When Zn2Ca3Sr in P4mm is calculated with HSE06 hybrid DFT, the elastic stiffness coefficient c33 is 32.97 GPa, the elastic stiffness coefficient c44 is 18.11 GPa, the isotropic Poisson ratio (VRH) is 0.224, the speed of sound (longitudinal, polycrystalline) is 3.885 km s⁻¹, the polycrystalline transverse sound velocity is 2.317 km s⁻¹ and the Debye temperature Θ_D from the average sound velocity is 238.3 K.

When Cu2CdTi6 in Fmmm is calculated with DFT (PBEsol) (remark: doubtful: the cell and its end members may not have kept one structure), the ΔH_mix relative to Ti2Cd (I4/mmm) and Ti2Cu (I4/mmm) is 50.37 meV per atom.

When YSc2InN4 in Cmmm (+0.5% biaxial strain in the (001) plane) is calculated with WC, the volume is 12.4 Å³/atom.

When Sn2Pb3CdSe4Te2 in C2 is calculated with DFT (PBEsol) (remark: doubtful: it relaxed to a cell whose proportions differ from the given one's by over 8%), the ΔH_f is -0.42 eV/atom.

When Ga2S2Te in Cc is calculated with DFT-LDA (remark: doubtful: it includes the strain energy of another functional's geometry), the ΔH_f is -0.55 eV/atom.

When AlGaB2N4 in R3m ((0001) biaxial strain, ε = +0.5%) is calculated with r2SCAN meta-GGA, the ε_zz (z normal to the (0001) plane) is -0.150 %.

We ran r2SCAN meta-GGA on In2Ag2TeSe3 in C2 and found that its minimum optical phonon frequency ω_min at the Γ point (imaginary modes negative) is 25.00 cm⁻¹.

We ran HSE06 hybrid DFT on Ag2AuGaF6 in C2/m (remark: without LO-TO splitting) and found that its highest optical phonon frequency at Γ is 563 cm⁻¹.

We ran HSE06 hybrid DFT on Al3Fe2Ca in P4/mmm (fixed CaRu2Al3 cell) (remark: without LO-TO splitting) and found that its highest optical phonon frequency at Γ is 331 cm⁻¹.

We ran r²SCAN-L on Ni2AuCu in P4/mmm and found that its volume is 12.8 Å³/atom.

We ran HSE06 hybrid DFT on Cu3Ni2Al in P6/mmm and found that its incompressibility is 138 GPa.

When HgCd2S2Te in P3m1 is calculated with CAM-B3LYP, the computed E_gap is 2.65 eV.

We ran HSE06 hybrid DFT on Ga5P4Sb in Imm2 ((100) biaxial strain, ε = +1%) and found that its maximum first-shell bond length around antimony is 2.635 angstrom and its ε_zz (z normal to the (100) plane) is -0.485 %.

We ran SG4 on Ga3In2As2Sb3 in R3m and found that its volume is 28.4 Å³/atom.

We ran r2SCAN meta-GGA on InCu2Sr2Si in P4mm (fixed Sr2Ir2InSi cell) and found that its ρλ product along [001] is 57.59 10⁻¹⁶ Ω m².

We ran r2SCAN meta-GGA on NiK2Sr2O2Se2 in I4/mmm (remark: doubtful) and found that its incompressibility is 53 GPa.